First-principles data

Task: estimate the PBE0-D3(BJ)//ωB97X-D3(BJ) result for the gas-phase reaction e⁻ + LaCl3·THF → [LaCl2·THF]⁺ + Cl + 2 e⁻ (thf: tetrahydrofuran) (remark: not checked against measurements).
Answer: thermochemical threshold energy at 0 K 10.42 eV

Task: estimate the PBE0-D3(BJ)//ωB97X-D3(BJ) result for the gas-phase dissociative ionization e⁻ + Te(NH2)(NEt2) → Te(NEt2) + NH2⁺ + 2 e⁻ (remark: not checked against measurements).
Answer: thermochemical threshold energy at 0 K 13.20 eV

Task: estimate the r2SCAN-D4//ωB97X-D3(BJ) result for the gas-phase dissociative ionization e⁻ + Mg(NMe2)2 → Mg(NMe2) + NMe2⁺ (rearranged) + 2 e⁻ (remark: not checked against measurements).
Answer: thermochemical threshold energy at 0 K 8.54 eV

Q: What does B2GP-PLYP-D3(BJ)//ωB97X-D3(BJ) give for the gas-phase dissociative electron attachment e⁻ + SeH(hmds) → Se(hmds)⁻ + H (hmds: bis(trimethylsilyl)amido) (remark: not checked against measurements)?
A: The thermochemical threshold energy at 0 K is 0.81 eV.

Q: What does CCSD(T)//ωB97X-D3(BJ) give for the gas-phase dissociative ionization e⁻ + Pt(MeCp)Me → Pt(MeCp)⁺ + CH3 + 2 e⁻ (remark: not checked against measurements; a ground state's spin is unsure)?
A: The thermochemical threshold energy at 0 K is 9.65 eV.

Task: estimate the B2GP-PLYP-D3(BJ)//ωB97X-D3(BJ) result for the gas-phase dissociative ionization e⁻ + MgCp2(OH2) → MgCp2 + H2O⁺ + 2 e⁻ (remark: not checked against measurements).
Answer: thermochemical threshold energy at 0 K 12.70 eV

Q: What does PBE0-D3(BJ)//ωB97X-D3(BJ) give for e + Fe(CO)3(THF) → Fe(CO)3⁻ + THF (dissociative attachment, gas phase) (thf: tetrahydrofuran) (remark: not checked against measurements; a ground state's spin is unsure)?
A: The thermochemical threshold energy at 0 K is -0.57 eV.

Task: estimate the PBE0-D3(BJ)//ωB97X-D3(BJ) result for the gas-phase dissociative ionization e⁻ + TeMe(NiPr2) → TeMe⁺ + NiPr2 + 2 e⁻ (remark: not checked against measurements).
Answer: thermochemical threshold energy at 0 K 9.96 eV

Q: What does r2SCAN-D4//ωB97X-D3(BJ) give for the gas-phase dissociative ionization e⁻ + MnCp(CO)(CNMe) → Mn(CO)(CNMe)⁺ + Cp + 2 e⁻ (CNMe: methyl isocyanide) (remark: not checked against measurements; a ground state's spin is unsure)?
A: The thermochemical threshold energy at 0 K is 9.43 eV.

Q: What does CCSD(T)//ωB97X-D3(BJ) give for dissociative electron capture by Ni(CO)(PF3) in the gas phase giving Ni(CO) + PF3⁻ (remark: not checked against measurements; some of this molecule's thresholds have a large triples correction)?
A: The thermochemical threshold energy at 0 K is 2.06 eV.

Task: estimate the CCSD(T)//ωB97X-D3(BJ) result for the gas-phase dissociative ionization e⁻ + InCl3(NCMe) → InCl2(NCMe)⁺ + Cl + 2 e⁻ (NCMe: acetonitrile) (remark: not checked against measurements).
Answer: thermochemical threshold energy at 0 K 10.67 eV

Task: estimate the CCSD(T)//ωB97X-D3(BJ) result for the gas-phase dissociative ionization e⁻ + BMe2Ph → BMePh⁺ + CH3 + 2 e⁻ (remark: not checked against measurements).
Answer: thermochemical threshold energy at 0 K 10.20 eV